Compound, Space group, Functional, Remark, Mixing energy relative to AlSb and GaSb in the P63mc structure [meV/atom]
Al3GaSb4, P3m1, r2SCAN+D3(BJ), doubtful: it includes the strain energy of another functional's geometry, 1.345